According to DFT (PBE), Fe₃N₄ (Fd3̄m, cubic) (remark: doubtful) has a formation energy from the elements of 0.2 eV/atom.
At the DFT (PBEsol) level, MnFe₂Al (I4/mmm, tetragonal) shows a formation energy from the elements of -0.2 eV/atom.
At the DFT (PBE) level, indium niobate (P4̄m2, tetragonal) shows a formation energy from the elements of -2.1 eV/atom.
At the r2SCAN meta-GGA level, MoReS₄ (P6̄m2, hexagonal) (remark: doubtful: it includes the strain energy of another functional's geometry) shows a formation energy from the elements of -0.6 eV/atom.
At the PET-MAD-S 1.6 (machine-learned potential) level, LiAuTe (P6₃/mmc, hexagonal) shows a formation energy from the elements of -0.5 eV/atom.
At the MACE-MPA-0+D3(BJ) (machine-learned potential) level, WMoSe₄ (P6̄m2, hexagonal) shows a formation energy from the elements of -0.6 eV/atom.
According to rSCAN, Ga4Sb3As (P3m1) (remark: doubtful: it includes the strain energy of another functional's geometry) has a formation energy from the elements of -0.3 eV/atom.
According to AM05, Pb2ZrNbO6 (P4mm) (remark: doubtful: it includes the strain energy of another functional's geometry) has a formation energy from the elements of -2.2 eV/atom.
According to DFT (PBEsol), GaInP₂ (C2/m, monoclinic) (remark: doubtful: it includes the strain energy of another functional's geometry) has a formation energy from the elements of 0.0 eV/atom.
According to PBE+U, Pb₂Ni₃F₁₀ (C2/m, monoclinic) has a formation energy from the elements of -2.5 eV/atom.
At the DFT-LDA level, Ni₄InBi (P6̄m2, hexagonal) (remark: doubtful: it includes the strain energy of another functional's geometry) shows a formation energy from the elements of 0.1 eV/atom.
At the PET-MAD-S 1.6 (machine-learned potential) level, SrZn₂Si₂ (Imm2, orthorhombic) shows a formation energy from the elements of -0.3 eV/atom.